DFT results

trifluoroacetylacetone (enol) adsorbed on bare Co(0001), coverage 1.19 per nm², intact by r2SCAN+rVV10 in VASP (remark: this method missed its lab check) -> adsorption energy E_ads (negative = exothermic) -1.64 eV
F-covered Ir(111) at a coverage of 23.6 F atoms/nm², starting from the clean surface, removal of one surface atom as IrF6(g), surface area of 0.76 nm² per cell by RPBE//r2SCAN+rVV10 (remark: not checked against measurements; a rebuilt layer, which a real surface needn't reach; an upper bound) -> E_removal (easiest site found, any ligands from the surface) 0.39 eV
surface reaction Al(acac)I(ads) → Al(acac)(ads) + I(ads) on IrAl(110) (Al/Ir-terminated), acac: acetylacetonate by optB88-vdW//rev-vdW-DF2 (remark: the same calculation in rev-vdW-DF2 missed its lab check; DFT didn't follow the whole path) -> activation barrier relative to the adsorbed reactant 0.15 eV
gaseous YCl2(NEtMe), name: dichloro(ethylmethylamido)yttrium by ωB97M-V//ωB97X-D3(BJ) -> cation relaxation energy (E_rearranged − E_neutral geometry) -0.70 eV, change in anion energy upon geometry optimization from the neutral structure -0.13 eV
Ta3SnS6 [P6_3/mcm], at the r2SCAN equilibrium geometry by r2SCAN + SOC -> (ρ₀λ)_a, constant mean free path 26.4 ×10⁻¹⁶ Ω m², resistivity–mean free path product for transport along c, constant-λ approximation 598 ×10⁻¹⁶ Ω m², resistivity-mean free path product ρλ in the constant-λ approximation (from the orientationally averaged conductivity) 38.7 ×10⁻¹⁶ Ω m²
gaseous InH2(NH2), name: amidodihydridoindium by ωB97M-V//ωB97X-D3(BJ) -> In 5p weight in the excess-electron MO of the relaxed anion 58 %, In 5s weight in the excess-electron MO of the relaxed anion 17 %, N 2p weight in the excess-electron MO of the relaxed anion 10 %, H 1s weight in the excess-electron MO of the relaxed anion 9 %, proportion of the added electron's orbital lying outside the occupied shells of the free atoms at the optimized anion geometry 6 %, r_rms of the extra electron's orbital in the relaxed anion 2.3 Å
Ta4N3 [I4/mmm], ruthenium interstitial migration, ordered phase of the alloy by r2SCAN meta-GGA (remark: not checked against measurements; a lower path may be missing) -> barrier to migration parallel to the (001) plane 2.91 eV, E_m (3D) 3.24 eV, E_sol of Ru at the highest saddle point (μ_Ru = E_bulk) 8.96 eV
chlorinated m-HfO2(-111) with 9.2 Cl/nm², reaction Hf(NMe3)* + NMe3(g) → Hf(NMe3)2* at a top Hf atom (originally bonded to 4 O and 3 Cl), surface area of 1.31 nm² per cell by RPBE//r2SCAN+rVV10 (remark: not checked against measurements; a state may be metastable; includes the strain of a crowded layer; may include a rearrangement of the surface) -> ligand uptake energy (negative = exothermic) 0.14 eV
free pair of neutral oxygen and potassium atoms, lowest electronic state found, relative to the separated-atom limit by scalar-relativistic MP2 (remark: not checked against measurements) -> interaction energy at a separation of 0.8 Å 74.90 eV, interaction energy at a separation of 0.9 Å 43.14 eV, interaction energy at a separation of 1 Å 25.17 eV, interaction energy at a separation of 1.1 Å 15.20 eV, interaction energy at a separation of 1.2 Å 9.369 eV, interaction energy at a separation of 1.3 Å 5.709 eV
bare Mo(110), reaction EtSH → SEt* + H* (dissociative adsorption), 1.12 nm² cell by r2SCAN+rVV10 (remark: this method missed its lab check on barriers; no saddle was found; the barrier from the intact adsorbed state is unknown) -> activation barrier from the start of the path 0.00 eV
2H-tungsten diselenide, v_W defect, 2H polytype, at the measured lattice, charge 0, atom: W with 6 Se at 2.44 to 2.56 Å, 3.3 Å from the defect by HSE06 ΔSCF on r2SCAN geometries (remark: such values missed their lab check, which had only other elements; the ground state's spin is unsure) -> E_B(W 4f) − E_B(W 4f, perfect crystal) 0.22 eV
wurtzite cadmium sulfide, Ni_Cd defect by r2SCAN+rVV10 -> nickel Bader net charge at a total defect charge of +1 0.91 e, nickel Bader net charge at a total defect charge of 0 0.89 e, nickel Bader net charge at a total defect charge of -1 0.61 e